We ran r2SCAN+D3(BJ) on a 2D sheet of InGaO2 (two layers, turned 180°, O over a hollow) (remark: doubtful) and found that its ionisation energy is 7.7 eV. When orthorhombic TaNbW2Mo2 (Aem2) (2 + 2 superlattice) is calculated with SevenNet-l3i5 (machine-learned potential), the bulk modulus is 253 GPa. We ran r2SCAN on MgGeAs2 (I-42d) and found that its hole effective mass (harmonic mean over directions) is 0.191 m0. When BaAsP (P6/mmm) (1 + 1 superlattice) is calculated with LDA (remark: doubtful: it includes the strain energy of another functional's geometry), the formation energy from the elements is -0.7 eV/atom.